hexagonal AgO2Sc in P6_3/mmc; DFT-PBEsol; volume 13.6 Å³ per atom
Mg2La2Sb2N in I4/mmm; r2SCAN+D3(BJ); volume 23.7 Å³ per atom
cubic Ca6HfS6Se2 in Fm-3m; DFT (r2SCAN); volume 25.0 Å³ per atom
K2CdSnS3Se in Cm; hybrid DFT (HSE06); volume 29.3 Å³ per atom